DFT results

We ran LAK on bcc Sr (r2SCAN structure) and found that its average Fermi velocity is 4.14 ×10⁵ m/s.

We ran r2SCAN + SOC on Hf$_2$Al$_3$ (No. 43) (r2SCAN structure, axes c < a < b) and found that its average Fermi velocity is 4.39 ×10⁵ m/s.

When Y$_3$Pd$_2$ (No. 148) (r2SCAN structure) is calculated with LAK (remark: a lower, magnetic state may exist), the average Fermi velocity is 2.02 ×10⁵ m/s.

When Pd$_5$Pb$_3$ (No. 15) (r2SCAN structure, axes c < b < a) is calculated with HSE06 hybrid DFT, the average Fermi velocity is 5.66 ×10⁵ m/s.

When LiMgAuSn (No. 216) (r2SCAN structure) is calculated with LAK (remark: the lattice has imaginary phonons at 295 K in one or more functionals), the average Fermi velocity is 9.71 ×10⁵ m/s.

We ran r2SCAN + SOC on ZrIr$_3$B$_4$ (No. 176) (r2SCAN structure) and found that its average Fermi velocity is 3.24 ×10⁵ m/s.

When Heusler Cu$_2$ZrAl (No. 225) (r2SCAN structure) is calculated with LAK, the average Fermi velocity is 7.61 ×10⁵ m/s.

When Ca2MgPd2 (Immm) (r2SCAN structure, axes a < b < c) is calculated with HSE06 hybrid DFT, the average Fermi velocity is 9.01 ×10⁵ m/s.